With ωB97M-V//ωB97X-D3(BJ), we obtain for gaseous Sc(SMe)3 (name: tris(methanethiolato)scandium) a S 3p share of the orbital emptied by vertical ionization of 83 %, a Sc 3d share of the orbital emptied by vertical ionization of 8 %, a H 1s share of the orbital emptied by vertical ionization of 5 % and a root-mean-square radius of the orbital emptied by vertical ionization of 1.6 Å.